Calculated properties

* wurtsalt ZnZrN2, nitrogen-site silicon (Si_{N}) (6-fold site), site fraction 1/18: HSE06 ΔE_sub 4.35 eV
* Mg4Pd5Bi4 (R3m, #160): PET-OMat-S (machine-learned potential) formation energy per atom -0.46 eV atom⁻¹
* Co2Pt2Ni3 (C2/m), (100) surface, 12.0 Å film: HSE06 (remark: doubtful: the cells may be in different spin or electronic states, so their differences needn't come from the stated change) total magnetic moment per atom 1.12 μB/atom
* WRh8 (I4/mmm), (110) surface, 11.4 Å film: r²SCAN mean nearest-neighbor separation 2.632 Å, geometric slab thickness excluding atomic radii 9.381 Å, shortest nearest-neighbor distance 2.615 Å
* SnGe3Se8 (C2, #5): SevenNet-l3i5+D3(BJ) (machine-learned potential) (remark: doubtful: it relaxed to a cell whose proportions differ from the given one's by over 8%) bulk modulus K 18 GPa
* Hf4VN4 (100) surface (I4/m, #87), 10.3 Å thin film: GGA-PBEsol near-Fermi-level density of states (DOS, window half-width ≈ 0.2 eV) 0.538 states/eV per atom
* CaCu12 (C2/m, #12), neutral copper vacancy (V_{Cu}) (site 2 of 3), calcium-rich, 26 atoms/cell: HSE06 (remark: doubtful: it includes the strain energy of another functional's geometry) formation energy 0.70 eV
* Co2Pt (C2/m, #12): GGA-PBEsol total magnetic moment per atom 1.27 μB/atom
* FeRh2Ge (I4/mmm), (100) surface, 5.9 Å film: r²SCAN vacuum work function 4.53 eV
* Cd2GeSe4 (I-42m), (101) surface, 15.7 Å film: r²SCAN theoretical direct band gap 2.025 eV
* RbMnI3 (P-1): PBEsol+DMFT max. long-lived d moment (PM state) 4.815 Bohr magnetons, maximum equal-time d-shell moment 4.833 Bohr magnetons
* MgPt2In (I4/mmm, #139): optB88-vdW near-Fermi-level density of states (DOS, window half-width ≈ 0.4 eV) 0.309 states/eV per atom